Q: What does DFT-PBE give for K_Sr in FeLaSr₂O₆ in R3̄ (sublattice concentration 1/6)?
A: The net spin magnetisation per cell is 9.991 μB and the maximum site-projected spin moment is 2.415 μB.

Task: estimate the LAK result for Ta_Zr (4-fold site) in Zr₃GeO₈ in I4̄2m (sublattice concentration 1/6).
Answer: net spin magnetisation per cell 1 μB and maximum site-projected spin moment 0.663 μB

Q: What does DFT-PBEsol give for Cl_S (next to 3 Cd and 3 Mg) in ordered Mg₀.₅Cd₀.₂₅Zn₀.₂₅S in R3̄m (25% Cl substitution) (remark: doubtful)?
A: The net spin magnetisation per cell is 0.250 μB and the maximum site-projected spin moment is 0.063 μB.

Task: estimate the DFT-PBEsol result for neutral V_Zr in Zr₃Si₃N₈ in R3 (28-atom simulation cell).
Answer: net spin magnetisation per cell 1.98 μB and maximum site-projected spin moment 0.386 μB

Q: What does DFT-r2SCAN give for P substituting for S in Sn3S2Se4 in P-3m1 (12.5% P)?
A: The net spin magnetisation per cell is 1 μB and the maximum site-projected spin moment is 0.226 μB.

Q: What does DFT-PBEsol give for neutral Hᵢ in ordered K₀.₂Na₀.₈Cl in Immm (30-atom simulation cell)?
A: The net spin magnetisation per cell is 1 μB.

Task: estimate the DFT-PBEsol result for C_N (site 2 of 6) in ordered Ga₀.₅Al₀.₅N in Cm (sublattice concentration 1/12) (remark: doubtful).
Answer: net spin magnetisation per cell 0.256 μB and maximum site-projected spin moment 0.061 μB

Task: estimate the DFT-PBE result for Sb substituting for Te (next to 1 Al and 3 Cr) in CuCr4AlTe8 in I-4m2 (1 in 16) (remark: doubtful: the moment doesn't fit the electron count, so bands are partly filled on this k-mesh).
Answer: net spin magnetisation per cell 23.34 μB and maximum site-projected spin moment 2.971 μB